When MgZn2CoF8 in P-1 is calculated with DFT-PBEsol, the magnetic moment is 0.25 μB per atom.
When a (0001) film of EuHg3 (about 8 Å thick, with Cd for the outermost Eu) is calculated with DFT-PBEsol, the magnetic moment is 0.63 μB per atom.
We ran DFT (LDA) on C15 LaCo2 in Fd-3m and found that its magnetic moment is 0.37 μB per atom.
We ran DFT-PBEsol on a (110)-oriented surface of Fe5 Ni1 Pd3 Pt1 in P4mm (5.6 Å film) and found that its magnetic moment is 1.72 μB per atom.